When a nearest-neighbor Ta_Hf–N_O pair in polar orthorhombic HfO2 [Pca21] (charge +2, at a 3-fold site of O, C1 symmetry) is calculated with RPBE at r2SCAN's lattice, the N–O bond length at the defect is 1.561 Å. When the point defect Ni_i in zircon (ZrSiO4) is calculated with G₀W₀@r2SCAN + r2SCAN relaxation energies (remark: a lower state may be missing; less sure for a partly filled d or f shell; the host's gap may be too narrow; not converged with the cell's size; not checked against measurements), the (+/0) defect level above the top of the valence band is 5.05 eV. When the RC for gas-phase oxidative addition of HF at Rh(Me-amd)(CO)2 (→ RhH(Me-amd)F(CO)2) (singlet; Me-amd: N,N'-dimethylacetamidinate) is calculated with ωB97X-D3(BJ), the ΔS(298 K, 1 bar) relative to separated reactants is -125.7 J/(mol K) and the q_Hirshfeld (first reactant fragment) is 0.16 e. We ran ωB97X-D3(BJ) on the transition state of the gas-phase ligand exchange MoCl5 + Al(N(CH3)2)3 → Mo(N(CH3)2)Cl4 + Al(N(CH3)2)2Cl (doublet path, step 2 of 2) and found that its imaginary frequency magnitude is 60 1/cm, its q_Hirshfeld (first reactant fragment) is -0.01 e and its net spin population (α − β) on the first reactant moiety is 0.98. When a surface Co atom (bonded to 9 Co, and to Ta of the adsorbate; 0.2 Å below the adsorbate-free surface's top heavy atom) beside the adsorbed product of the step TaCl5 → TaCl4* + Cl* on clean Co(0001) (coverage 1.19 per nm²) is calculated with RPBE ΔSCF on r2SCAN+rVV10 geometries (remark: its lab check passed, but had no case like this; the product may have lower forms; about the mean of a spin-split line), the Co 2p3/2 core-level shift with respect to the substrate line is 0.32 eV. When the reaction Cu(CNCH3)* + CNCH3(g) → Cu(CNCH3)2* at a top Cu atom (originally bonded to 4 Cl) on CuCl2(001) (1.67 nm² cell) is calculated with HSE06-D3(BJ)//r2SCAN+rVV10 (remark: not checked against measurements; a lower magnetic state may exist; a state may be metastable; a structure isn't fully relaxed; another spin state is close in energy; includes a change of distant moments; its electronic state is in doubt), the reaction energy for uptake of the ligand is -1.00 eV. When the gas-phase oxidative addition of CH4 to Pt(CH2CHCH2)2 to form PtH(CH2CHCH2)2(CH3) is calculated with ωB97X-D3(BJ) (remark: a species has a lower, rearranged form), the Hirshfeld charge at the Pt center of the product is 0.44 e. We ran HSE06 at r2SCAN's lattice on Zn on Sn's site next to interstitial H in rutile SnO2 [P42/mnm] (charge -1, C1 symmetry) and found that its H–O bond length at the defect is 0.978 Å and its H···A distance (A = nearest acceptor faced by the defect H, here O) is 1.963 Å. When the aqueous equilibrium [Sn(H2O)5]²⁺ + I⁻ ⇌ [SnI(H2O)5]⁺ is calculated with PBE0-D3(BJ)/SMD//B3LYP-D4 with no outer waters (remark: the same calculation in ωB97M-V/SMD missed its lab check; the method's mean absolute error on like measurements is 10.0 log units; a structure keeps a stray imaginary mode), the log K for binding at 25 °C is 5.4. When hydroxylated α-Al2O3(0001), with 15.3 bridging OH per nm², after replacing 10.2 OH per nm² by Br (1.37 nm² cell) is calculated with HSE06//r2SCAN+rVV10 (remark: a rebuilt layer, which a real surface needn't reach), the highest occupied energy level in the top half of the slab with respect to vacuum is -7.80 eV and the lowest empty level of the top half of the slab, measured from vacuum is -2.41 eV. We ran HISS on oxygen interstitial near the heterointerface of an amorphous HfO2 film on amorphous In3GaZn2O8 (5.4 Å into the amorphous In3GaZn2O8 from interface 2, bonded to 2 O at charge +2, bonded to 2 In + 1 Zn at charge -2) (remark: one site in one model; includes a wider rearrangement of the stack; the defect moves or rebonds away from this site; not converged with the cell's size; its depth differs with its charge; the same calculation in HSE06 missed its lab check) and found that its 0/-2 CTL referenced to the VBM of amorphous In3GaZn2O8 is 1.73 eV. We ran r2SCAN on interfacial Ru in the Ir(111)/bcc-Ta(110) coincidence-lattice supercell (one solute atom per 0.77 nm², matched at 6:5 surface cells, rotated by 19.5°, Ta strained by 0.8% and -1.3%) (remark: not checked against measurements; an idealized interface, with no sites tried inside the Ta) and found that its lowest segregation energy, referenced to a substitutional site in bulk Ir (negative values favour segregation) is 0.04 eV. When the band of the scissor of NH2 bonded to Si (mixed with the scissor of NH2 bonded to Hf; 3 modes per cell) at the reacting site before the step N-H* + N-Hf(NH2)3* → (N)2Hf(NH2)2* + NH3 (earlier: HfCl4 binds at N-H and loses Cl as HCl, then NH3 replaces the grafted group's Cl with NH2, releasing HCl (three times)) on β-Si3N4(0001) surface terminated with 6.0 NH2 and 6.0 NH per nm² (1.5 nm² cell) is calculated with PBEsol (remark: not checked against measurements; rough, from few k-points), the absolute IR intensity A per cell (E ∥ surface, both directions summed) is 59 km/mol. When the reactant-side complex (gas-phase insertion, WOCl4 + GeH2 → WO(GeH2Cl)Cl3) (singlet) is calculated with ωB97X-D3(BJ), the ΔS(298 K, 1 bar) relative to separated reactants is -150.8 J/(mol K), the length of the additional W-H bond between the two reactants is 1.82 Å, the bond order (Mayer) of the additional W···H bonding interaction between the reactants is 0.53 and the q_Hirshfeld (first reactant fragment) is -0.04 e. We ran DD-r2SCAN on Ga on Zn's site next to a vacancy of Zn in wurtzite ZnO [P63mc] (net spin 2 μB at charge +1 and 1 μB at charge 0) (remark: such values missed their lab check) and found that its energy released on relaxing charge state +1 from the equilibrium geometry of charge state 0 to its own is 0.77 eV, its dimensionless Huang–Rhys coupling constant S for the defect relaxing in charge state +1 from its charge 0 geometry is 25, its effective phonon frequency ħΩ for charge state +1 in the +1/0 configuration coordinate diagram is 26 meV, its energy released on relaxing charge state 0 from the equilibrium geometry of charge state +1 to its own is 0.96 eV, its dimensionless Huang–Rhys coupling constant S for the defect relaxing in charge state 0 from its charge +1 geometry is 27 and its effective phonon frequency ħΩ for charge state 0 in the +1/0 configuration coordinate diagram is 31 meV. We ran rev-vdW-DF2 on Al(C2H5)Cl2 adsorbed on Al/Cu-terminated η2-CuAl (001) (b < c < a axis convention) and found that its ΔZPVE on adsorption is 0.01 eV, its adsorbate net charge from Bader charge analysis is -0.39 e, its adsorbate-induced work function change, one adsorbate per 1.23 nm² is 0.11 eV and its highest-frequency harmonic mode of the adsorbate is 2979 1/cm. When N(CH3)2 ligand loss, Al(N(CH3)2)2(C5H4Et)(ads) → Al(N(CH3)2)(C5H4Et)(ads) + N(CH3)2(ads), on the mixed Al/Ru-terminated RuAl(110) surface is calculated with r2SCAN+rVV10//rev-vdW-DF2 (remark: the same calculation in rev-vdW-DF2 missed its lab check; an adsorbate's ring lies on the surface, and has nearly left its metal; the slab's lower magnetic state isn't used), the ETS − EIS, with the adsorbed reactant as initial state is 1.35 eV. When diffusion of the interstitial C along the coincidence interface of tetragonal WSi2(110) with Ta-terminated WC-type TaN(0001) (matched at 4:9 surface cells, rotated by 0.2°, TaN strained by 3.1% and 2.3%) is calculated with PBEsol (remark: the same calculation in r2SCAN missed its lab check; an idealized interface), the activation energy for migration along [-111] is 1.97 eV, the Em in the plane, perpendicular to [-111] is 2.26 eV, the lowest-direction migration energy relative to bulk is 1.05 eV and the migration barrier in the easiest direction minus the bulk's, plus the segregation energy is -3.15 eV. We ran HSE06 on vanadium replacing Al in AlN (charge -1, spin 3/2, about C1 symmetry) and found that its total net spin on aluminum atoms is 0.18 electrons, its total net spin on nitrogen atoms is 0.26 electrons and its total net spin on vanadium atoms is 2.56 electrons. We ran rev-vdW-DF2//r2SCAN+rVV10 on the etch step (*O)SiF3 + Cl2(g) → *OCl + SiClF3(g) (Cl2 breaking the last Si-O back bond; once the site has reacted with 3 HF) on bare α-quartz SiO2(0001) closed by siloxane bridges (1.44 nm² cell) (remark: r2SCAN+rVV10 missed its lab check on barriers; a lower path may exist) and found that its barrier height ΔE‡ above the adsorbed pre-reaction complex is 2.49 eV, its relative TS energy (separated reactants = 0) is 2.27 eV, its transition-state energy relative to the adsorbed products is 1.24 eV and its largest forward energy span between any two states of the reaction profile, including desorption is 2.49 eV. When Nb substituting for one Ru atom in the first layer of the Ru(0001) surface is calculated with r2SCAN+rVV10 on rescaled rev-vdW-DF2 geometries (remark: the same calculation in rev-vdW-DF2 missed its lab check on pure metals), the E_f(Nb_Ru) with respect to solid Nb and Ru is -1.04 eV and the E_seg (vs. equivalent site 4.2 Å deep, negative when this site is preferred) is -0.50 eV. We ran optB86b-vdW on r2SCAN geometries on Rh diffusion by exchange with a vacancy in hexagonal Os [P63/mmc] (on Os's site, paired with a vacancy of Os) (remark: not checked against measurements) and found that its migration energy in the (001) plane is 3.07 eV, its upper bound on the barrier to 3D long-range migration, Em is 3.22 eV, its highest saddle-point energy for solute jumps, relative to the most stable solute–vacancy pair is 2.57 eV and its vacancy–solute binding energy, positive for attraction is 0.17 eV. When the reaction Ta(NH2)(Cp)* → TaCp(NH)* + H* on N-terminated ε-TaN(10-11) is calculated with rev-vdW-DF2 (remark: this method missed its lab check; the barrier may be too low, as DFT didn't follow the whole path), the ETS − EIS, with the adsorbed reactant as initial state is 0.45 eV. We ran r2SCAN+rVV10 on polar orthorhombic (Pca21) Hf0.5Zr0.5O2 with Pr on 18.8% of the cation sites and compensating vacancies on 4.69% of the O sites (stress-free, one quasi-random Hf13Zr13Pr6O61 cell, single domain, axis 1 the long one and 3 along the polarization as counted from fluorite) (remark: not checked against measurements; the polar phase is strongly distorted) and found that its piezoelectric coefficient e33 is -0.06 C/m2, its piezoelectric coefficient e31 is 0.53 C/m2, its piezoelectric coefficient e32 is -0.39 C/m2, its piezoelectric coefficient e15 is 0.28 C/m2 and its piezoelectric coefficient e24 is 0.71 C/m2. When the reaction SiH3N(CH3)2* → N(CH3)2* + SiH3* on Si-terminated PtSi(011) (axes b < a < c) precovered with 3.8 N(CH3)2 per nm² (1.58 nm² cell) is calculated with r2SCAN+rVV10//rev-vdW-DF2 (remark: the same calculation in rev-vdW-DF2 missed its lab check on clean surfaces' barriers), the ETS − EIS, with the adsorbed reactant as initial state is 0.50 eV. When the point defect C_i in monoclinic ZrO2 (net spin 0 μB at charge +2 and 1 μB at charge +1) is calculated with HISS (remark: one charge is never the lowest (negative U); the host also self-traps holes; such values missed their lab check), the vertical optical emission energy, defect to valence band, charge +1 before capture is 2.51 eV and the vertical excitation energy from the VBM to the defect level, initial charge state +2 is 5.67 eV. When the cleavage of the Si–N bond in the silicon nitride model cluster Si(NH2)3-N(SiH3)2 by aqueous OH⁻ in the presence of N(CH3)4⁺ (3 further explicit waters, etchant at 1 mol/L, its parts already together, associative path) is calculated with ωB97M-V/SMD//B3LYP-D4 (remark: this method missed its lab check; ωB97M-V's Si-N barriers are far below those from measured etch rates), the contribution of the gas-phase electronic energy to Δ‡G at T = 25 °C is -10.7 kJ mol⁻¹, the solvation contribution to the Gibbs free energy of activation (implicit solvent, 25 °C) is -2.0 kJ mol⁻¹, the zero-point energy contribution to the Gibbs free energy of activation at 25 °C is 9.7 kJ mol⁻¹, the thermal enthalpy term in the activation free energy at 25 °C is -1.2 kJ mol⁻¹ and the entropic contribution (−TΔS‡) to the Gibbs free energy of activation at 25 °C is 56.2 kJ mol⁻¹. We ran rev-vdW-DF2 on a 2-atom Re nanocluster on a bare rutile TiO2(110) support (unreacted with the surface) (remark: the same calculation in r2SCAN+rVV10 missed its lab check; the heaped form may be barely stable, or a saddle; depends on the slab's thickness) and found that its heaped or upright form energy, taken relative to the flat-lying form is 1.65 eV. When In-doped monoclinic ZrO2 (P21/c) with In on 6.25% of cation sites and charge-compensating vacancies on 1.56% of O sites (clamped to the polar phase's (111) plane at +2% biaxial strain, in its own lowest orientation, one quasi-random Zr30In2O63 cell) is calculated with r2SCAN+rVV10, the mean bond distance of In to its bonded neighbours is 2.173 Å. We ran r2SCAN+rVV10 on a loss peak (mostly the O-H stretch of hydrogen-bonded OH bonded to Ga and In; the lower in wavenumber of 2 such) in the infrared difference spectrum (after less before, reacting groups only, field normal to the surface, 20 cm-1 line width) of the step O-SiH2(NEt2)* + H2O → O-SiH2(OH)* + HNEt2 (earlier: SiH2(NEt2)2 binds at O-H and loses NEt2 as HNEt2) on amorphous InGaZnO4 with 6.9 OH/nm² (1.2 nm² cell) (remark: such values missed their lab check in r2SCAN+rVV10; one small patch, and a learned potential made the glass; the product may have lower forms) and found that its harmonic normal-mode frequency is 3249 1/cm. We ran HSE06 on r2SCAN geometries on an O atom (of a hydroxyl; neighbours Ga at 2.04 Å (which has 5 O), Zn at 2.08 Å (4 O); H at 0.979 Å; 0.98 Å from the defect) at interstitial H (charge +1; as a hydroxyl; nearest metals Ga at 2.4 Å, Zn at 2.5 Å, Zn at 2.6 Å, Zn at 2.8 Å and Ga at 2.9 Å) in amorphous gallium-zinc oxide (1:2 Ga:Zn) (remark: such values missed their lab check; a learned potential made the glass; includes a lasting rearrangement of the glass) and found that its C_Q(¹⁷O) is -6.12 MHz and its quadrupolar asymmetry is 0.82. We ran HSE06 (relaxed in HSE06) on an O vacancy holding one H in amorphous In2O3 (in cells of 150 atoms) (remark: a learned potential made the glass; not checked against measurements; the RPA puts such levels lower in energy; leaves out sites that trap nothing; some of its traps are shallow in r2SCAN, and may ionise in a larger cell) and found that its transition energy E(+1/-1), standard deviation over sites is 0.50 eV and its site-to-site variation (standard deviation) of the +1/-1 level, after any energetically favourable hop at each charge is 0.40 eV.